With r²SCAN+rVV10, we obtain for Pb2Te3 (C2/c) a mean Bader atomic volume of lead of 27.8 Å^3 and a mean Bader atomic volume of tellurium of 38.2 Å^3. Calculations on FeAsSe (P21/c) with DFT (r2SCAN) yield a mean Bader atomic volume of iron of 10.5 Å^3, a mean Bader atomic volume of arsenic of 17.8 Å^3 and a mean Bader atomic volume of selenium of 18.8 Å^3. With DFT (r2SCAN), we obtain for CoNiGa2 (Cmcm) a mean Bader atomic volume of cobalt of 12.0 Å^3, a mean Bader atomic volume of nickel of 12.1 Å^3 and a mean Bader atomic volume of gallium of 11.8 Å^3. Calculations on RbHSO4 (P21/c) with DFT (r2SCAN) yield a mean Bader atomic volume of rubidium of 26.4 Å^3, a mean Bader atomic volume of hydrogen of 1.3 Å^3, a mean Bader atomic volume of sulfur of 3.7 Å^3 and a mean Bader atomic volume of oxygen of 17.6 Å^3. Calculations on K2AgCu3F12 (Cm) with DFT (r2SCAN) yield a mean Bader atomic volume of potassium of 22.3 Å^3, a mean Bader atomic volume of silver of 15.1 Å^3, a mean Bader atomic volume of copper of 7.3 Å^3 and a mean Bader atomic volume of fluorine of 14.3 Å^3. With r²SCAN+rVV10, we obtain for Rb6Zn4Sn5S17 (I-4m2) a mean Bader atomic volume of rubidium of 28.6 Å^3, a mean Bader atomic volume of zinc of 13.2 Å^3, a mean Bader atomic volume of tin of 18.0 Å^3 and a mean Bader atomic volume of sulfur of 34.2 Å^3. Calculations on ordered LaGa0.5Al0.5 (Amm2) with DFT (r2SCAN) yield a mean Bader atomic volume of lanthanum of 27.7 Å^3, a mean Bader atomic volume of gallium of 32.9 Å^3 and a mean Bader atomic volume of aluminum of 27.0 Å^3. With DFT (r2SCAN), we obtain for ordered SrCu2In0.5Ga1.5 (P-4m2) a mean Bader atomic volume of strontium of 18.6 Å^3, a mean Bader atomic volume of copper of 18.5 Å^3, a mean Bader atomic volume of indium of 23.2 Å^3 and a mean Bader atomic volume of gallium of 20.4 Å^3.